Compound & Space group & Method & Remark & B/G & Longitudinal elastic wave velocity (v_l) [km s⁻¹] & Shear sound velocity [km s⁻¹] & Mean sound speed [km s⁻¹] & Debye temperature [K] & Glass limit of κ_lat [W/(m K)] \\
\hline
orthorhombic Y2W3O12 & Pbcn & r2SCAN meta-GGA & - & 2.01 & 3.66 & 2.00 & 2.23 & 241 & 0.56 \\
V₂PdC & R-3m & r2SCAN meta-GGA & metallic, and in good metals electrons carry most of the heat & 2.14 & 6.76 & 3.63 & 4.05 & 531 & 1.5 \\